Computed values

Bi2Sb2Se3Te3 (Cm), (010) surface, 4.2 Å film by PBE+D3 -> electron affinity (EA) 3.45 eV
IrCoSi2 (P21), (100) surface, 9.2 Å film by PBE -> surface energy per unit area 2.12 J m-2
NiSi (Pmmn) by LDA -> average DOS within approximately ±0.2 eV of the Fermi level 0.272 states/eV per atom, mean carrier speed at the Fermi energy 5.907 10⁵ m/s
NbPtSSe3 (P3m1), neutral Nb vacancy, 24-atom cell by rev-vdW-DF2 -> average DOS within approximately ±0.4 eV of the Fermi level 0.368 states/eV per atom
hexagonal WC (P-6m2), O substituting for C, under +0.5% of biaxial strain in the (0001) plane, 1 in 18 by PBE -> length of lattice vector a 2.939 Å, unit-cell parameter c 2.843 Å, avg. dopant–NN distance (6 neighbors) 2.247 Å, volume change per atom 0.037 %
trigonal MnLi2O2 (0001) surface (P-3m1, No. 164), 20.9 Å film by PBEsol -> valence band maximum below the vacuum level 1.67 eV
MgSn2ZnO4 (P4/mmm) by RPBE -> average DOS within approximately ±0.4 eV of the Fermi level 0.148 states/eV per atom
YBiGa2O6 (R3) by PBE0@PBE -> calculated band gap E_g 4.73 eV
monoclinic ordered TaW0.5Mo0.5N2 (010) surface (Cm, No. 8), 6.1 Å film by PBEsol -> calculated band gap E_g 0.19 eV
rutile RuO2 (100) surface, 11.2 Å film by MACE-MPA-0 (machine-learned potential) -> surface energy per unit area 1.31 J m-2
hexagonal Pd6SiGe2 (P-6, No. 174) by PBE (remark: doubtful: it includes the strain energy of another functional's geometry) -> E_f -0.56 eV atom⁻¹
hexagonal Ru2B3 (10-10) surface (P6_3/mmc, No. 194), 10.0 Å film by PBEsol -> surface energy per unit area 2.86 J m-2
thortveitite-type V2Cd2O7 (110) surface, 11.1 Å film by r²SCAN -> electron affinity (EA) 4.54 eV
trigonal Nb2CN (10-10) surface (P-3m1, No. 164), 7.8 Å film by PBE (remark: doubtful: it includes the strain energy of another functional's geometry) -> surface energy per unit area 2.22 J m-2
monoclinic ordered In0.6Al0.4P0.2As0.8 (010) surface (Cm, No. 8), 4.2 Å film by PBE -> valence band maximum below the vacuum level 5.37 eV
AlAs (110) surface, 10.1 Å film by PBE -> calculated min. direct gap 1.320 eV [lab value: bulk AlAs (cubic, F-43m): smallest direct gap = 2.95 eV]